We ran r2SCAN on Ga2Mg8Si in #12 and found that its Drude plasma frequency is 5.13 eV, its RMS Fermi velocity is 8.66 ×10⁵ m/s, its interconnect figure of merit ρλ is 17.1 ×10⁻¹⁶ Ω m², its plasma frequency along the direction where it is lowest is 4.76 eV, its maximum plasma frequency is 5.59 eV and its resistivity–mean free path product along the best axis is 14.6 ×10⁻¹⁶ Ω m².
We ran r2SCAN on Hf2Zr7 in #189 and found that its Drude plasma frequency is 2.84 eV, its RMS Fermi velocity is 2.56 ×10⁵ m/s, its interconnect figure of merit ρλ is 17.4 ×10⁻¹⁶ Ω m², its plasma frequency along the direction where it is lowest is 2.58 eV, its maximum plasma frequency is 2.96 eV and its resistivity–mean free path product along the best axis is 15.8 ×10⁻¹⁶ Ω m².
We ran r2SCAN on VFeB in Pmma and found that its Drude plasma frequency is 2.21 eV, its RMS Fermi velocity is 1.74 ×10⁵ m/s, its interconnect figure of merit ρλ is 20.0 ×10⁻¹⁶ Ω m², its plasma frequency along the direction where it is lowest is 1.33 eV, its maximum plasma frequency is 3.10 eV and its resistivity–mean free path product along the best axis is 10.9 ×10⁻¹⁶ Ω m².
When Rb3Ce2ZrS6 in C2/m is calculated with r2SCAN+rVV10, the Drude plasma frequency is 0.60 eV, the RMS Fermi velocity is 1.20 ×10⁵ m/s, the interconnect figure of merit ρλ is 179 ×10⁻¹⁶ Ω m², the plasma frequency along the direction where it is lowest is 0.52 eV, the maximum plasma frequency is 0.64 eV and the resistivity–mean free path product along the best axis is 155 ×10⁻¹⁶ Ω m².
We ran r2SCAN on Au4Mg2Pt in #139 and found that its Drude plasma frequency is 3.83 eV, its RMS Fermi velocity is 7.39 ×10⁵ m/s, its interconnect figure of merit ρλ is 29.2 ×10⁻¹⁶ Ω m², its plasma frequency along the direction where it is lowest is 2.25 eV, its maximum plasma frequency is 4.42 eV and its resistivity–mean free path product along the best axis is 23.8 ×10⁻¹⁶ Ω m².
We ran r2SCAN on La4ZnSn3 in Pmm2 and found that its Drude plasma frequency is 1.88 eV, its RMS Fermi velocity is 2.83 ×10⁵ m/s, its interconnect figure of merit ρλ is 42.8 ×10⁻¹⁶ Ω m², its plasma frequency along the direction where it is lowest is 0.47 eV, its maximum plasma frequency is 2.85 eV and its resistivity–mean free path product along the best axis is 19.8 ×10⁻¹⁶ Ω m².
When CuPtZr2 in #11 is calculated with r2SCAN, the Drude plasma frequency is 2.96 eV, the RMS Fermi velocity is 2.96 ×10⁵ m/s, the interconnect figure of merit ρλ is 18.4 ×10⁻¹⁶ Ω m², the plasma frequency along the direction where it is lowest is 2.72 eV, the maximum plasma frequency is 3.29 eV and the resistivity–mean free path product along the best axis is 15.4 ×10⁻¹⁶ Ω m².
When Fe2Co3Ge in P-3m1 is calculated with r2SCAN, the Drude plasma frequency is 5.78 eV, the RMS Fermi velocity is 9.53 ×10⁵ m/s, the interconnect figure of merit ρλ is 14.8 ×10⁻¹⁶ Ω m², the plasma frequency along the direction where it is lowest is 5.71 eV, the maximum plasma frequency is 5.81 eV and the resistivity–mean free path product along the best axis is 14.4 ×10⁻¹⁶ Ω m².
We ran r2SCAN on Ni2Rh3Cu in C2/c and found that its Drude plasma frequency is 3.38 eV, its RMS Fermi velocity is 2.18 ×10⁵ m/s, its interconnect figure of merit ρλ is 10.9 ×10⁻¹⁶ Ω m², its plasma frequency along the direction where it is lowest is 3.09 eV, its maximum plasma frequency is 3.67 eV and its resistivity–mean free path product along the best axis is 9.95 ×10⁻¹⁶ Ω m².
When Ba3Mn2O9Pu in #164 is calculated with r2SCAN+U, the Drude plasma frequency is 0.91 eV, the RMS Fermi velocity is 4.63 ×10⁵ m/s, the interconnect figure of merit ρλ is 305 ×10⁻¹⁶ Ω m², the plasma frequency along the direction where it is lowest is 0.71 eV, the maximum plasma frequency is 1.21 eV and the resistivity–mean free path product along the best axis is 182 ×10⁻¹⁶ Ω m².
When Ge2NiSr in #166 is calculated with r2SCAN, the Drude plasma frequency is 4.56 eV, the RMS Fermi velocity is 7.24 ×10⁵ m/s, the interconnect figure of merit ρλ is 17.5 ×10⁻¹⁶ Ω m², the plasma frequency along the direction where it is lowest is 3.31 eV, the maximum plasma frequency is 5.07 eV and the resistivity–mean free path product along the best axis is 14.4 ×10⁻¹⁶ Ω m².
When AuIn4 in #68 is calculated with r2SCAN, the Drude plasma frequency is 6.32 eV, the RMS Fermi velocity is 10.0 ×10⁵ m/s, the interconnect figure of merit ρλ is 13.2 ×10⁻¹⁶ Ω m², the plasma frequency along the direction where it is lowest is 5.73 eV, the maximum plasma frequency is 6.78 eV and the resistivity–mean free path product along the best axis is 12.1 ×10⁻¹⁶ Ω m².
When In2MgRh2 in #127 is calculated with r2SCAN, the Drude plasma frequency is 4.67 eV, the RMS Fermi velocity is 6.65 ×10⁵ m/s, the interconnect figure of merit ρλ is 15.6 ×10⁻¹⁶ Ω m², the plasma frequency along the direction where it is lowest is 4.36 eV, the maximum plasma frequency is 4.82 eV and the resistivity–mean free path product along the best axis is 15.2 ×10⁻¹⁶ Ω m².
When Fe6Ta7 in #166 is calculated with r2SCAN, the Drude plasma frequency is 2.37 eV, the RMS Fermi velocity is 2.05 ×10⁵ m/s, the interconnect figure of merit ρλ is 20.7 ×10⁻¹⁶ Ω m², the plasma frequency along the direction where it is lowest is 1.48 eV, the maximum plasma frequency is 2.70 eV and the resistivity–mean free path product along the best axis is 16.3 ×10⁻¹⁶ Ω m².
We ran r2SCAN on AuPd3Ti in #2 and found that its Drude plasma frequency is 2.92 eV, its RMS Fermi velocity is 3.37 ×10⁵ m/s, its interconnect figure of merit ρλ is 21.5 ×10⁻¹⁶ Ω m², its plasma frequency along the direction where it is lowest is 2.49 eV, its maximum plasma frequency is 3.54 eV and its resistivity–mean free path product along the best axis is 16.4 ×10⁻¹⁶ Ω m².
We ran r2SCAN on B2CoTi2 in #127 and found that its Drude plasma frequency is 2.98 eV, its RMS Fermi velocity is 3.03 ×10⁵ m/s, its interconnect figure of merit ρλ is 17.7 ×10⁻¹⁶ Ω m², its plasma frequency along the direction where it is lowest is 2.97 eV, its maximum plasma frequency is 3.02 eV and its resistivity–mean free path product along the best axis is 16.7 ×10⁻¹⁶ Ω m².
We ran r2SCAN on AuCu2Mg3Y3 in #189 and found that its Drude plasma frequency is 3.65 eV, its RMS Fermi velocity is 3.86 ×10⁵ m/s, its interconnect figure of merit ρλ is 15.7 ×10⁻¹⁶ Ω m², its plasma frequency along the direction where it is lowest is 2.98 eV, its maximum plasma frequency is 4.72 eV and its resistivity–mean free path product along the best axis is 9.00 ×10⁻¹⁶ Ω m².
When Ag3MgSc2 in #123 is calculated with r2SCAN, the Drude plasma frequency is 5.15 eV, the RMS Fermi velocity is 5.38 ×10⁵ m/s, the interconnect figure of merit ρλ is 11.0 ×10⁻¹⁶ Ω m², the plasma frequency along the direction where it is lowest is 5.14 eV, the maximum plasma frequency is 5.16 eV and the resistivity–mean free path product along the best axis is 10.8 ×10⁻¹⁶ Ω m².
We ran r2SCAN on Au4La3Zn4 in #71 and found that its Drude plasma frequency is 3.48 eV, its RMS Fermi velocity is 3.89 ×10⁵ m/s, its interconnect figure of merit ρλ is 16.6 ×10⁻¹⁶ Ω m², its plasma frequency along the direction where it is lowest is 2.98 eV, its maximum plasma frequency is 4.01 eV and its resistivity–mean free path product along the best axis is 13.1 ×10⁻¹⁶ Ω m².
When Au2Ga2ScZr in #187 is calculated with r2SCAN, the Drude plasma frequency is 3.15 eV, the RMS Fermi velocity is 3.13 ×10⁵ m/s, the interconnect figure of merit ρλ is 18.6 ×10⁻¹⁶ Ω m², the plasma frequency along the direction where it is lowest is 2.79 eV, the maximum plasma frequency is 3.76 eV and the resistivity–mean free path product along the best axis is 12.1 ×10⁻¹⁶ Ω m².
When As2SrZr in #160 is calculated with r2SCAN+rVV10, the Drude plasma frequency is 1.75 eV, the RMS Fermi velocity is 4.46 ×10⁵ m/s, the interconnect figure of merit ρλ is 77.1 ×10⁻¹⁶ Ω m², the plasma frequency along the direction where it is lowest is 1.06 eV, the maximum plasma frequency is 2.01 eV and the resistivity–mean free path product along the best axis is 61.4 ×10⁻¹⁶ Ω m².
When Ba2Ir3NiO12 in #12 is calculated with r2SCAN+U, the Drude plasma frequency is 1.29 eV, the RMS Fermi velocity is 1.37 ×10⁵ m/s, the interconnect figure of merit ρλ is 46.4 ×10⁻¹⁶ Ω m², the plasma frequency along the direction where it is lowest is 1.10 eV, the maximum plasma frequency is 1.42 eV and the resistivity–mean free path product along the best axis is 39.9 ×10⁻¹⁶ Ω m².
When CuMn2Ti3 in #123 is calculated with r2SCAN, the Drude plasma frequency is 4.63 eV, the RMS Fermi velocity is 3.50 ×10⁵ m/s, the interconnect figure of merit ρλ is 8.66 ×10⁻¹⁶ Ω m², the plasma frequency along the direction where it is lowest is 3.73 eV, the maximum plasma frequency is 5.01 eV and the resistivity–mean free path product along the best axis is 7.35 ×10⁻¹⁶ Ω m².
When Mn3S4 in Fd-3m is calculated with r2SCAN, the Drude plasma frequency is 1.93 eV, the RMS Fermi velocity is 2.34 ×10⁵ m/s, the interconnect figure of merit ρλ is 33.6 ×10⁻¹⁶ Ω m² and the degree of spin polarization of the current is 100 %.
When Au2Ge2Mg2Sr in #166 is calculated with r2SCAN, the Drude plasma frequency is 4.80 eV, the RMS Fermi velocity is 8.21 ×10⁵ m/s, the interconnect figure of merit ρλ is 18.2 ×10⁻¹⁶ Ω m², the plasma frequency along the direction where it is lowest is 3.48 eV, the maximum plasma frequency is 5.35 eV and the resistivity–mean free path product along the best axis is 14.8 ×10⁻¹⁶ Ω m².
When Ge2HoMn2 in #139 is calculated with r2SCAN, the Drude plasma frequency is 1.77 eV, the RMS Fermi velocity is 1.96 ×10⁵ m/s, the interconnect figure of merit ρλ is 35.7 ×10⁻¹⁶ Ω m², the plasma frequency along the direction where it is lowest is 1.61 eV, the maximum plasma frequency is 2.04 eV and the resistivity–mean free path product along the best axis is 33.1 ×10⁻¹⁶ Ω m².
We ran r2SCAN on VMo2 in Cmcm and found that its Drude plasma frequency is 6.27 eV, its RMS Fermi velocity is 6.77 ×10⁵ m/s, its interconnect figure of merit ρλ is 9.23 ×10⁻¹⁶ Ω m², its plasma frequency along the direction where it is lowest is 5.71 eV, its maximum plasma frequency is 6.58 eV and its resistivity–mean free path product along the best axis is 8.40 ×10⁻¹⁶ Ω m².
When Ca2Co7 in #166 is calculated with r2SCAN, the Drude plasma frequency is 3.63 eV, the RMS Fermi velocity is 4.07 ×10⁵ m/s, the interconnect figure of merit ρλ is 19.4 ×10⁻¹⁶ Ω m², the plasma frequency along the direction where it is lowest is 3.40 eV, the maximum plasma frequency is 3.74 eV and the resistivity–mean free path product along the best axis is 17.1 ×10⁻¹⁶ Ω m².
When Hf4Co5Zn in P4/mmm is calculated with r2SCAN, the Drude plasma frequency is 3.16 eV, the RMS Fermi velocity is 3.36 ×10⁵ m/s, the interconnect figure of merit ρλ is 19.0 ×10⁻¹⁶ Ω m², the plasma frequency along the direction where it is lowest is 1.65 eV, the maximum plasma frequency is 3.69 eV and the resistivity–mean free path product along the best axis is 14.4 ×10⁻¹⁶ Ω m².
We ran r2SCAN on Cu2TaZn3 in #123 and found that its Drude plasma frequency is 6.04 eV, its RMS Fermi velocity is 7.52 ×10⁵ m/s, its interconnect figure of merit ρλ is 10.7 ×10⁻¹⁶ Ω m², its plasma frequency along the direction where it is lowest is 4.91 eV, its maximum plasma frequency is 6.54 eV and its resistivity–mean free path product along the best axis is 9.39 ×10⁻¹⁶ Ω m².
When PbSe2Ta in #187 is calculated with r2SCAN, the Drude plasma frequency is 4.35 eV, the RMS Fermi velocity is 6.32 ×10⁵ m/s, the interconnect figure of merit ρλ is 19.9 ×10⁻¹⁶ Ω m², the plasma frequency along the direction where it is lowest is 2.52 eV, the maximum plasma frequency is 5.02 eV and the resistivity–mean free path product along the best axis is 15.1 ×10⁻¹⁶ Ω m².
When InPdPt2Sn2Y3 in #38 is calculated with r2SCAN, the Drude plasma frequency is 3.61 eV, the RMS Fermi velocity is 5.44 ×10⁵ m/s, the interconnect figure of merit ρλ is 21.2 ×10⁻¹⁶ Ω m², the plasma frequency along the direction where it is lowest is 2.51 eV, the maximum plasma frequency is 5.08 eV and the resistivity–mean free path product along the best axis is 11.1 ×10⁻¹⁶ Ω m².